Relaxed structures from a DFT study of N on O's site in amorphous InGaZnO4 of low density (4.75 g/cm³)

They can include metastable forms and reference structures, such as a clean host or a free molecule. Learned potentials proposed many of the starting structures, and made any amorphous part.

A periodic cell (Ga24In24NO95Zn24, charge +1), relaxed in r2SCAN:
168
Lattice="13.9776 0 0 0 13.9776 0 0 0 13.9776" pbc="T T T"
In 5.907 4.061 0.002
O 2.155 1.333 0.13
O 12.821 3.045 0.239
O 13.318 10.277 0.236
O 10.553 12.669 0.24
O 13.241 0.311 0.258
Zn 3.976 0.536 0.289
In 0.569 4.399 0.277
O 2.344 5.682 0.562
O 10.726 5.316 0.704
O 10.278 9.617 0.766
Ga 8.906 5.588 0.947
O 8.822 7.415 0.94
Ga 10.677 7.776 0.886
O 7.6 11.52 1.105
In 11.648 11.067 1.172
In 5.29 7.491 1.321
Ga 12.885 1.635 1.519
Zn 10.853 3.575 1.452
O 6.325 9.218 1.481
In 8.38 9.486 1.468
O 3.391 8.33 1.589
In 0.843 12.056 1.598
Ga 2.055 7.055 1.727
O 0.305 7.639 1.837
O 4.266 11.424 1.864
O 4.684 0.69 1.987
O 5.796 3.624 2.038
Ga 6.037 11.022 1.996
Zn 1.907 1.314 2.16
O 0.217 4.651 2.345
O 1.413 10.209 2.297
O 12.893 12.437 2.284
O 2.896 2.976 2.442
O 2.073 13.428 2.427
O 11.36 7.257 2.541
Ga 3.199 9.997 2.467
O 11.57 2.354 2.676
O 8.654 4.876 2.652
O 0.16 1.714 2.793
Ga 4.658 2.367 2.787
Zn 3.86 13.146 2.99
O 5.56 6.452 3.103
O 12.07 10.031 3.123
Zn 6.787 4.751 3.247
In 13.103 6.265 3.163
Ga 1.915 4.255 3.305
O 2.366 6.151 3.321
Zn 0.063 9.27 3.407
O 9.019 9.597 3.465
O 6.297 10.984 3.843
Ga 12.662 11.64 3.928
Ga 4.03 6.077 4.137
In 10.876 8.611 4.113
In 13.106 2.921 4.175
O 3.648 9.78 4.208
In 9.899 5.064 4.312
O 5.081 2.133 4.529
O 12.017 4.813 4.608
O 13.32 7.745 4.634
Ga 7.767 10.245 4.629
O 0.109 10.886 4.73
O 0.93 3.769 4.771
O 3.551 4.455 4.839
O 11.343 12.539 4.777
O 4.159 13.04 4.855
O 9.942 6.955 5.074
Zn 6.293 7.155 5.111
O 6.62 5.167 5.167
In 4.719 11.147 5.344
Zn 11.671 0.197 5.47
O 9.052 3.618 5.516
Zn 5.174 3.692 5.596
O 4.433 7.078 5.578
Zn 3.276 8.533 5.605
O 7.245 8.726 5.619
Zn 4.956 0.58 5.664
O 8.358 11.655 5.676
O 12.718 1.668 5.796
Zn 10.245 11.453 5.895
O 10.472 9.505 6.04
Zn 2.04 4.452 6.101
O 6.851 0.51 6.185
Zn 0.397 10.411 6.469
Zn 12.171 5.014 6.627
In 8.949 8.045 6.561
O 1.632 8.614 6.565
Zn 9.759 2.3 6.667
In 13.883 7.463 6.684
Ga 7.366 12.806 6.708
In 7.655 4.45 6.886
O 0.159 5.407 6.983
O 4.037 9.786 7.017
O 5.886 11.771 7.024
O 10.605 0.635 7.144
O 5.835 3.515 7.449
O 11.14 3.533 7.448
O 8.456 6.207 7.543
O 13.127 9.185 7.533
O 4.505 1.248 7.658
O 10.704 11.77 7.756
In 12.529 1.603 7.929
O 2.616 4.412 7.894
O 1.422 11.034 7.945
In 6.751 1.439 8.059
Ga 2.541 9.486 8.105
O 8.415 2.826 8.218
Zn 3.991 3.147 8.22
O 11.688 6.196 8.168
In 11.203 9.756 8.18
Zn 4.902 11.007 8.349
O 8.093 13.473 8.283
Ga 9.898 13.307 8.351
O 0.337 2.666 8.498
Ga 0.885 4.436 8.497
O 9.736 8.314 8.534
Ga 9.898 6.465 8.685
O 13.452 0.02 8.939
N 11.317 3.076 8.912
O 2.689 13.584 9.339
Ga 4.149 0.709 9.409
O 1.561 8.592 9.396
Zn 0.035 9.804 9.398
Ga 2.156 11.859 9.465
In 1.165 1.098 9.629
Ga 9.519 3.358 9.647
O 3.569 10.669 9.566
O 12.26 10.45 9.83
O 5.917 0.796 9.94
In 12.073 4.852 9.864
O 0.126 5.304 9.905
O 3.151 2.215 9.956
O 9.806 5.189 9.989
O 10.59 13.531 10.005
In 12.477 12.514 10.067
O 0.687 11.571 10.488
Zn 2.031 8.085 11.14
O 8.982 2.478 11.166
Zn 9.645 0.535 11.365
Zn 0.994 5.472 11.589
O 1.144 1.019 11.655
O 2.727 6.432 11.668
O 11.79 4.251 11.845
In 6.399 0.754 11.973
O 12.661 12.401 12.132
O 11.415 1.023 12.162
In 2.868 2.337 12.166
O 0.9 9.025 12.338
O 8.168 13.729 12.412
O 4.388 0.693 12.45
O 1.452 3.83 12.496
In 0.273 11.028 12.462
Ga 11.614 2.713 12.806
O 4.203 3.86 12.812
Ga 8.559 3.094 12.908
O 6.89 2.376 13.134
Ga 3.493 5.558 13.077
Zn 11.853 5.725 13.083
O 13.827 6.07 13.147
Ga 11.821 13.565 13.23
Ga 0.923 0.23 13.264
O 11.682 7.628 13.372
O 7.93 4.721 13.644
O 1.35 12.445 13.573
O 5.151 6.115 13.829
In 13.664 8.171 13.791
O 10.053 2.69 13.858
Zn 8.621 12.672 13.94

A periodic cell (Ga24In24NO95Zn24, charge +1), relaxed in HSE06:
168
Lattice="13.9776 0 0 0 13.9776 0 0 0 13.9776" pbc="T T T"
O 2.161 1.318 0.142
O 12.815 3.065 0.221
In 0.555 4.434 0.249
O 13.282 10.241 0.192
O 10.565 12.645 0.236
O 13.238 0.341 0.273
Zn 3.971 0.515 0.294
O 2.334 5.709 0.524
O 10.719 5.319 0.699
O 10.27 9.61 0.78
Ga 8.906 5.591 0.938
O 8.826 7.413 0.936
Ga 10.678 7.772 0.875
O 7.585 11.504 1.097
In 11.659 11.042 1.158
In 5.276 7.488 1.314
Zn 10.809 3.565 1.449
O 6.319 9.206 1.443
In 8.366 9.479 1.44
Ga 12.892 1.684 1.515
O 3.394 8.33 1.624
In 0.864 12.084 1.646
Ga 2.052 7.055 1.714
O 0.306 7.632 1.799
O 4.262 11.416 1.869
O 4.691 0.693 1.988
O 5.808 3.616 2.016
Ga 6.028 10.999 1.988
Zn 1.906 1.327 2.176
O 0.224 4.686 2.308
O 1.404 10.22 2.291
O 12.9 12.397 2.275
O 2.908 2.98 2.462
O 11.374 7.272 2.533
Ga 3.187 10.002 2.482
O 2.075 13.445 2.481
O 8.681 4.865 2.646
O 11.578 2.376 2.679
O 0.158 1.758 2.793
Ga 4.672 2.369 2.783
Zn 3.876 13.153 3.001
In 13.105 6.273 3.149
O 5.565 6.436 3.075
O 12.05 10.022 3.131
Zn 6.804 4.743 3.231
Ga 1.893 4.26 3.277
O 2.39 6.129 3.286
Zn 0.058 9.272 3.413
O 8.974 9.59 3.44
O 6.267 10.94 3.837
Ga 12.647 11.626 3.926
Ga 4.042 6.063 4.113
In 10.805 8.621 4.066
In 13.096 2.915 4.2
O 3.597 9.835 4.236
In 9.893 5.055 4.325
O 5.106 2.146 4.521
O 12.004 4.812 4.603
O 13.419 7.709 4.615
Ga 7.746 10.236 4.629
O 0.91 3.803 4.749
O 0.09 10.887 4.738
O 3.564 4.463 4.849
O 11.349 12.535 4.784
O 4.178 13.048 4.868
O 9.921 6.955 5.044
Zn 6.298 7.148 5.117
O 6.633 5.166 5.159
In 4.715 11.162 5.356
Zn 11.659 0.189 5.501
O 9.045 3.626 5.529
O 4.434 7.092 5.533
Zn 5.185 3.701 5.597
Zn 3.294 8.55 5.615
O 7.269 8.712 5.626
O 8.338 11.67 5.637
Zn 4.965 0.601 5.664
O 12.716 1.665 5.815
Zn 10.22 11.442 5.874
O 10.464 9.491 6.008
Zn 2.048 4.443 6.082
O 6.85 0.511 6.215
Zn 0.418 10.414 6.474
Zn 12.16 5.027 6.636
In 8.968 8.034 6.557
O 1.654 8.625 6.587
Zn 9.749 2.3 6.69
In 13.926 7.47 6.658
Ga 7.368 12.802 6.712
In 7.652 4.457 6.889
O 0.141 5.424 6.993
O 4.051 9.784 7.038
O 5.9 11.753 7.022
O 10.611 0.629 7.168
O 5.841 3.533 7.457
O 11.128 3.54 7.45
O 8.457 6.208 7.541
O 13.13 9.164 7.518
O 4.511 1.271 7.677
O 10.658 11.738 7.738
In 12.53 1.599 7.95
O 2.594 4.396 7.884
O 1.43 11.036 7.969
In 6.741 1.443 8.072
Ga 2.557 9.494 8.124
O 8.402 2.823 8.222
O 11.659 6.176 8.197
In 11.216 9.754 8.162
Zn 3.998 3.173 8.256
O 8.101 13.46 8.281
Zn 4.95 10.967 8.367
Ga 9.901 13.282 8.361
O 0.339 2.646 8.506
Ga 0.869 4.425 8.485
O 9.75 8.318 8.519
Ga 9.88 6.468 8.706
N 11.308 3.091 8.875
O 13.441 0.032 8.981
Ga 4.144 0.719 9.415
O 1.586 8.607 9.413
Zn 0.054 9.818 9.385
O 2.685 13.593 9.351
Ga 2.173 11.861 9.488
Ga 9.515 3.358 9.643
O 3.593 10.686 9.579
In 1.163 1.097 9.652
O 12.275 10.476 9.79
O 5.913 0.791 9.944
In 12.058 4.84 9.861
O 0.108 5.263 9.901
O 3.153 2.216 9.978
O 9.776 5.184 9.996
O 10.59 13.497 10.016
In 12.485 12.517 10.102
O 0.715 11.558 10.519
O 8.998 2.475 11.161
Zn 2.07 8.112 11.161
Zn 9.64 0.519 11.37
Zn 1.01 5.456 11.565
O 2.737 6.426 11.645
O 1.161 1.014 11.671
O 11.764 4.241 11.83
In 6.394 0.752 11.972
O 11.397 1.013 12.191
In 2.873 2.335 12.183
O 12.702 12.422 12.151
O 0.946 9.035 12.377
O 8.147 13.722 12.415
O 4.399 0.694 12.46
O 1.462 3.826 12.506
In 0.302 11.028 12.491
Ga 11.597 2.712 12.805
O 4.205 3.862 12.812
Ga 8.55 3.105 12.887
O 6.882 2.396 13.091
Ga 3.498 5.562 13.059
Zn 11.836 5.721 13.069
O 13.813 6.071 13.104
Ga 0.916 0.233 13.28
Ga 11.833 13.562 13.252
O 11.679 7.625 13.365
O 7.924 4.723 13.643
O 1.335 12.452 13.619
O 10.033 2.697 13.848
O 5.147 6.119 13.825
In 13.66 8.161 13.764
Zn 8.625 12.662 13.941
In 5.906 4.065 13.966
